{"formula": "α-AlF3(01-12) at the hexacoordinated surface site", "case": "reaction AlBr* + 2 F* → Al vacancy + AlF2Br(g) at a top Al atom (originally bonded to 6 F), 1.92 nm² cell", "xc": "r²SCAN+rVV10", "remark": "not checked against measurements", "energy cost of releasing the etch product from the surface into the gas phase [eV]": 5.59}